Ba₂Cu₂S₃O (Fmmm) was studied in HSE12s (remark: doubtful: the cell and its end members may not have kept one structure), where its E_mix (ref. BaCuO₂ and BaCuS₂, both P4/mmm) equals 103.1 meV per atom.